Simulation summary

ωB97M-V with measured sublimation enthalpies and rev-vdW-DF2's formation energy of the solid run on overall reaction TiF4(g) + 4 SiH2Cl2(g) = TiSi2(s) + 2 SiF2(g) + 8 HCl(g) (remark: this method missed its lab check) finished: 298 K reaction enthalpy = 6.88 eV
r2SCAN+rVV10 run on hydroxylated monoclinic ZrO2(-111) with 4.5 bridging OH/nm², reaction O-H* + SiH2Cl2 → O-SiH2Cl* + HCl (first ligand exchange), slab model with a 1.33 nm² lateral cell (remark: the saddle covers only part of the step) finished: Bader charge of the reacting O atom at the transition state = -1.48 e, Bader charge of the reacting H atom at the transition state = 0.62 e, Bader charge of the reacting Si atom at the transition state = 2.95 e, Bader charge of the reacting Cl atom at the transition state = -0.76 e
r2SCAN on r2SCAN+rVV10 geometries run on vitreous La2Si2O7, reaction Si-O + CH3OH → Si-OCH3 + H-O of one molecule with one Si-O bond, for a representative 1.64 Å bond between the Si under attack (bound to 4 O) and the leaving-group O (bound to 1 Si and 2 La, at 86° and 165° to the bond) (remark: the same calculation in r2SCAN+rVV10 missed its lab check on reaction energies; a learned potential made the glass; other bonds change too; the search is unsure in glasses with a metal; the molecule splits at another bond first) finished: net reaction energy E_rxn (reference: molecule in vacuum and empty glass matrix, negative values favorable) = 1.37 eV
binary-encounter-Bethe (BEB) theory on G0W0 levels//ωB97X-D3(BJ) run on gaseous Sc(NHMe)3, name: tris(methylamido)scandium (remark: not checked against measurements) finished: total electron-impact ionization cross section at 10 eV = 0.814 Å², total electron-impact ionization cross section at 12 eV = 2.06 Å², total electron-impact ionization cross section at 15 eV = 4.44 Å², total electron-impact ionization cross section at 20 eV = 9.29 Å², total electron-impact ionization cross section at 30 eV = 15.9 Å², total electron-impact ionization cross section at 50 eV = 21.2 Å²